We ran DD-PBE0 on HSE06 geometries on Ru$_{\mathrm{Zr}}$ in monoclinic zirconium(IV) oxide [P2$_1$/c, monoclinic] (charge 0, spin 1, about C1 symmetry, nucleus: Zr with 7 O at 2.05 to 2.26 Å, 3.17 Å from the atom with the most spin) (remark: not checked against measurements) and found that its quadrupolar coupling constant of ⁹¹Zr is -22.4 MHz.